Simulation summary

Task: estimate the DFT-PBE result for diindium monoxide (In2O) (#224) (remark: doubtful).
Answer: density 6.079 g cm⁻³
When In2O (phase not stated) is measured, the density is 6.99 g/cm³.

Q: What does DFT-PBEsol give for SnSiS4 (#82)?
A: The density is 3.103 g cm⁻³, the average distance from each atom to its closest neighbor is 2.183 Å, the cell parameter a is 5.665 Å, the c lattice constant is 9.174 Å and the average distance from the Si site to its 4 nearest neighbors is 2.135 Å.

Task: estimate the DFT-PBE result for CdCoC2S6 (#148).
Answer: density 3.709 g cm⁻³, average distance from each atom to its closest neighbor 1.877 Å, cell parameter a 5.698 Å, c lattice constant 18.52 Å and average distance from the Co site to its 6 nearest neighbors 2.324 Å

Task: estimate the DFT-PBEsol result for InB5N3As3 (Cm).
Answer: density 4.966 g cm⁻³, average distance from each atom to its closest neighbor 1.671 Å, cell parameter a 6.048 Å, b 9.357 Å, c lattice constant 5.286 Å and angle β between the conventional lattice vectors a and c 103.1 degrees